Q: What does HSE06 ΔSCF on r²SCAN+rVV10 geometries give for a C atom (bonded to 3 H and Al; C-Al 1.97 Å) of intact adsorbed AlMe3 on α-quartz SiO2(10-10) with 7.6 vicinal ≡Si-OH per nm² (θ = 0.76 nm⁻²) (remark: its lab check passed, but had no case like this)?
A: The EB(C 1s) (adsorbate-free surface E_vac = 0, calibrated to one experimental line) is 288.34 eV.